{"compound": "Cmcm ZrSi(001) on Pnma Ca2Si(001)", "method": "r2SCAN+rVV10", "shortest distance across [Å]": 2.40, "interface dipole [eV]": 1.08}
{"compound": "Pm-3m ThRh3(110) on R3c BiFeO3(11-20)", "method": "r2SCAN+rVV10", "shortest distance across [Å]": 2.08}